compound & symmetry & functional & result \\
\hline
ULi$_2$NaSe$_4$ & I4/mmm, #139 & r²SCAN & hole effective mass in the ab plane 0.81 mₑ; m$_h$* along c 0.61 mₑ \\
Sc$_6$InP$_2$S$_3$ & #12 & r²SCAN & principal component of the electric field gradient at the indium site 12.4 ×10²¹ V/m²; η$_Q$(In) 0.70; abs(C$_Q$) for In 231 MHz; highest zero-field quadrupole resonance frequency of the In nuclei 36.9 MHz; principal component of the electric field gradient at the phosphorus site -0.45 ×10²¹ V/m²; η$_Q$(P) 0.57 \\
Sc$_2$(SO$_4$)$_3$ & #167 & r2SCAN shifted to the HSE06 gap & static refractive index n(0) 1.59; high-frequency relative permittivity 2.52; 589 nm refractive index 1.60; long-wavelength birefringence 0.005; refractive-index anisotropy at 589 nm 0.005; V$_d$ 53 \\
W$_2$NiIr$_9$ & #123 & r²SCAN & free-carrier plasma frequency 3.95 eV; v$_F$,rms 3.84 ×10⁵ m/s; resistivity–mean free path product (ρλ) 13.6 ×10⁻¹⁶ Ω m²; lowest free-carrier plasma energy 3.26 eV; plasma frequency along the direction where it is highest 4.26 eV; product of bulk resistivity and mean free path (ρ$_{0λ}$) along the optimal axis 11.7 ×10⁻¹⁶ Ω m² \\
La4Sn2O & P21/m & r²SCAN & mean Bader effective charge Q$_B$ of La 1.32 e; mean Bader effective charge Q$_B$ of Sn -1.94 e; mean Bader effective charge Q$_B$ of O -1.38 e \\
C11H7ClO3 & P-1 & r2SCAN+rVV10 & electron band mass 9.10 mₑ \\
Sr$_2$BiZrO$_6$ & #14 & r²SCAN & free-carrier plasma frequency 2.31 eV; v$_F$,rms 3.27 ×10⁵ m/s; resistivity–mean free path product (ρλ) 31.6 ×10⁻¹⁶ Ω m²; lowest free-carrier plasma energy 2.29 eV; plasma frequency along the direction where it is highest 2.33 eV; product of bulk resistivity and mean free path (ρ$_{0λ}$) along the optimal axis 30.7 ×10⁻¹⁶ Ω m² \\
Tutton salt Tl$_2$Zn(SO$_4$)$_2$·6H$_2$O & - & r²SCAN & average volume per atom 10.9 Å3/atom \\
CaPd$_8$ & #139 & r²SCAN & imaginary dielectric function ε$_2$ (interband only) at 0.5 eV 75; imaginary dielectric function ε$_2$ (interband only) at 0.75 eV 50; imaginary dielectric function ε$_2$ (interband only) at 1 eV 39; imaginary dielectric function ε$_2$ (interband only) at 1.25 eV 29; imaginary dielectric function ε$_2$ (interband only) at 1.5 eV 24; imaginary dielectric function ε$_2$ (interband only) at 2 eV 17 \\
SrNi$_2$Ge & #194 & r²SCAN & abs(C$_Q$) for Ni 14.5 MHz; highest zero-field quadrupole resonance frequency of the Ni nuclei 7.26 MHz; principal component of the electric field gradient at the germanium site 13.3 ×10²¹ V/m²; η$_Q$(Ge) 0.00; abs(C$_Q$) for Ge 63.0 MHz; highest zero-field quadrupole resonance frequency of the Ge nuclei 10.5 MHz \\
CrVO$_3$ & #1 & r2SCAN+U & depth of the other spin channel's band edge below the valence band maximum 0.16 eV; opposite-spin conduction band edge above the CBM 0.29 eV \\
KCaPS$_4$ & #11 & r2SCAN+rVV10 & valence-band separation E$_{v1}$ − E$_{v2}$ 0.12 eV \\